Computed values

Ru(c-C(CH2CH3)CCHCHCH)* → Ru* + c-C(CH2CH3)CCHCHCH* on Ru(10-15) was studied in RPBE//rev-vdW-DF2 (remark: this method puts whole depositions too far uphill), where its energy of reaction with all species adsorbed separately equals 0.30 eV.